Task: estimate the MACE-MPA-0 (machine-learned potential) result for Fe2SrO6 [P6_3/mcm, No. 193] (remark: not the ground state).
Answer: atomic volume 14 Å³ per atom

Q: What does r2SCAN give for Ag3GeF7 [R3m, No. 160] (-3% uniaxial strain along [11-20]) (remark: doubtful)?
A: The harmonic mean of the directional hole effective masses is 4.490 m_e.

Task: estimate the MS-PBEl result for Mn6C [P-31m, No. 162].
Answer: electronic DOS in a window of about ±0.2 eV centered on the Fermi energy 0.993 states/eV per atom

Q: What does r2SCAN give for InScY2Na4S8 [C2/m, No. 12]?
A: The threshold energy for strong absorption (10 per micrometer) is 3.037 eV, the reflectivity R(λ = 589 nm) is 19.23 %, the real part of the complex refractive index at 589 nm is 2.560, the extinction coefficient k at 589 nm is 0.060, the real part of the complex refractive index at 193 nm is 2.379 and the extinction coefficient k at 193 nm is 1.610.

Task: estimate the PBEsol+D3 result for Mg2Al2S2Se3 [P-3m1].
Answer: harmonic mean of the directional hole effective masses 0.528 m_e

Task: estimate the LDA (VWN) result for Ni3Hf2Si4 [P-3m1, No. 164].
Answer: electronic DOS in a window of about ±0.2 eV centered on the Fermi energy 0.358 states/eV per atom

Task: estimate the MACE-MPA-0 (machine-learned potential) result for AgHF2 (silver bifluoride) [P6_3/mmc, No. 194] (+1.6% biaxial strain in the (0001) plane).
Answer: strain energy per atom 0.581 meV/atom and average in-plane normal stress (+ tensile, − compressive) 0.390 GPa

Task: estimate the mTASK result for CO2 (carbon dioxide) [R-3m, No. 166].
Answer: median optical excitation energy 11.37 eV